First-principles data

At the AM05 level, Zn2SiO4 in I-42d (remark: doubtful: it includes the strain energy of another functional's geometry) shows a ΔE relative to Pbam of -132.2 meV atom⁻¹.

According to MACE-MPA-0+D3(BJ) (machine-learned potential), Ta$_{2}$O$_{5}$ (tantalum pentoxide) in Pmmn has a ΔE relative to Pbam of -107.2 meV atom⁻¹.

At the LDA level, PbZrO$_{3}$ (lead zirconate) in Amm2 (remark: doubtful: it includes the strain energy of another functional's geometry) shows a ΔE relative to Pbam of 11.45 meV atom⁻¹.